DFT results

HSE06 gives Mo_Ta in ordered KTa0.5Nb0.5O3 (space group Cm) (1 in every 4 substituted) a calculated width of the largest electronic gap close to EF of 2.437 eV, a calculated energy separation between the highest filled and lowest empty states of 0.000 eV, a net magnetic moment of the simulation cell (spin only) of 1 μ_B and a maximum atom-resolved spin moment of 0.590 μ_B. When undoped KTa0.5Nb0.5O3 (alloy) is measured, the band gap is 3.6 eV. SCAN+rVV10 gives CaNi2P2O8 (space group R-3) a calculated width of the largest electronic gap close to EF of 3.396 eV and a calculated energy separation between the highest filled and lowest empty states of 3.396 eV. HISS predicts that 2H delafossite CuAlO2 has a calculated width of the largest electronic gap close to EF of 4.425 eV and a calculated energy separation between the highest filled and lowest empty states of 4.425 eV. CAM-B3LYP gives neutral Zr_i in ZrVAt6 (space group P-31m) (24-site supercell) (remark: doubtful: the k-mesh, or the interpolation on it, may be too coarse) a calculated width of the largest electronic gap close to EF of 3.772 eV, a calculated energy separation between the highest filled and lowest empty states of 3.772 eV and a net magnetic moment of the simulation cell (spin only) of 7 μ_B.